Simulation summary

Within DFT-r2SCAN, Nb4TiCN4 in R3m (at 7.5 GPa) is found to have a lattice constant a of 3.073 Å, a lattice constant c of 38.04 Å, a density of 7.805 g/cm³, a mean distance to the nearest neighbour of 2.158 Å, a shortest distance from Nb to its first shell of neighbours of 2.154 Å and a longest distance from Nb to its first shell of neighbours of 2.240 Å.

Within DFT-PBE, NiCuSnBi in P3m1 is found to have a computed band gap of 0.00 eV.

Within PET-MAD-S 1.6 (machine-learned potential), Hg2Mg3S4Se in R3m (remark: without LO-TO splitting) is found to have a highest zone-center phonon frequency of 369 cm-1.

NiP2GeSe6 in C2 was studied in DFT (LDA), where its net magnetic moment equals 0.19 μB/atom.

A 2D sheet of In3SbTe6 (lattice fixed to that of Bi3SbTe6) was studied in DFT-HSE06 (remark: doubtful), where its ionization energy equals 5.61 eV.

Within PET-MAD-S 1.6 (machine-learned potential), CuGe2N3 in Cmc2_1 ((001)-plane biaxial strain: -0.8%) is found to have an energy relative to the unstrained cell of 1.672 meV/atom and a mean in-plane stress, positive in tension of -2.972 GPa.

Zr3Mo3Bi2 in R32 (ε_biax = -3% in the (0001) plane, all other strains zero) was studied in r²SCAN+SOC (remark: doubtful), where its density of states within about 0.2 eV of the Fermi level equals 0.480 states/eV per atom.

GaAlSe3 in Cm was studied in AM05, where its computed smallest direct gap equals 0.954 eV.

TaRuRhCo in Pmmm (+1.5% uniaxial strain along [010]) was studied in PET-OMat-S (machine-learned potential), where its volume equals 14.0 Å³/atom.

Within DFT-PBE, BaHfS3 in P3m1 is found to have a mean electron effective mass of 0.91 m_e.

Within DFT-PBE, SrBaMn2O5 in Pmmm is found to have a density of states within about 0.2 eV of the Fermi level of 0.137 states/eV per atom, a spin polarisation near the Fermi level of 35.01 % and a largest spin moment on one atom of 3.393 μB.

Sn3Si7 in R3m (-1.6% biaxial strain in the (0001) plane) was studied in DFT-r2SCAN, where its computed smallest direct gap equals 0.539 eV.